Calculated properties

Crystal, Case, Theory, Remark, Result
(101)-oriented α-cristobalite SiO2 with surface concentrations of 2.4 × 10¹⁴ OSi(CH3)3/cm² and 2.4 × 10¹⁴ OH/cm², "surface C atom (bonded to 3 H, and to C of the adsorbate; 1.2 Å below the adsorbate-free surface's top heavy atom) beside reacted tBuCOOH (turned into C6H13O2 (with CH3 from the slab, on Si)), coverage 0.61 × 10¹⁴ cm⁻²", HSE06 ΔSCF on r²SCAN+rVV10 geometries, "its lab check passed, but had no case like this; one of several forms of this termination; other products may be lower", carbon 1s ionisation energy referred to the adsorbate-free surface's vacuum level after calibration against a single measured line 289.54 eV
pristine ruthenium (0001) substrate, "C atom (in CH3; bonded to 3 H, and to 3 Ru of the surface; one of 2 alike) of reacted InMe3 (split into CH3In (on Ru) and 2 × CH3 (on Ru)), coverage 0.99 × 10¹⁴ cm⁻²", r²SCAN ΔSCF on r²SCAN+rVV10 geometries, "its lab check passed, but had no case like this; other products may be lower", "C 1s binding energy (referenced to the Fermi level, calibrated to one measured line) 284.16 eV"
pristine molybdenum (110) substrate, "C atom (bonded to 2 H, C and S) of intact adsorbed EtSH, coverage 0.89 × 10¹⁴ cm⁻²", PBEsol ΔSCF on r²SCAN+rVV10 geometries, "its lab check passed, but had no case like this; at best metastable, as a reacted form is lower", "C 1s binding energy (referenced to the Fermi level, calibrated to one measured line) 285.14 eV"
clean monoclinic HfO2(-111) surface, "C atom (bonded to H and 2 C; one of 3 alike) of intact adsorbed pyridine, coverage 0.76 × 10¹⁴ cm⁻²", HSE06 ΔSCF on r²SCAN+rVV10 geometries, "its lab check passed, but had no case like this", carbon 1s ionisation energy referred to the adsorbate-free surface's vacuum level after calibration against a single measured line 290.97 eV